First-principles data

- a-Al-Y-Hf-Zr-O (cation ratio Al:Y:Hf:Zr = 49:24:18:9): r2SCAN+rVV10 (remark: a learned potential made the glass) harmonic heat capacity (500 K) 0.566 J/(g K), harmonic heat capacity (600 K) 0.590 J/(g K)